NaCl-type SrSe / r2SCANh / Γ-point TO mode frequency: 137 cm⁻¹ [experimental value: zone-centre TO phonon 141 cm⁻¹]
scheelite CaWO4 / BLYP (remark: the highest polar mode's) / Γ-point TO mode frequency: 755 cm⁻¹